Simulation summary

| formula | space group | system | method | remark | electron band mass [m₀] |
|---|---|---|---|---|---|
| sodium lithium tantalum oxide (NaLiTa2O6) | R3, #146 | - | r2SCAN+rVV10 | - | 2.48 |
| 2H-CdI2 | - | free-standing 2D crystal, 2L | PBE | - | 0.46 |
| BiSbSeTe2 | R3m, #160 | free-standing 2D crystal, 1 layer thick | LAK | doubtful: differences from other cells or methods may come from unequal k-meshes, smearings or other settings | 0.12 |
| BiSb5Se2Te7 | Cm, #8 | free-standing 2D crystal, 1 layer thick | LDA | - | 0.11 |
| Zn5S3SeTe | Imm2 | - | r2SCAN | - | 0.16 |
| Mg4Ge2SnSiN8 | P1, #1 | - | PBE | - | 0.26 |
| CdGeBr4Cl2 | - | free-standing 2D crystal | optB88-vdW | - | 1.91 |
| platinum sulfide (PtS2) | P-3m1, #164 | free-standing 2D crystal, 3L | PBE+D3(BJ) | - | 0.37 |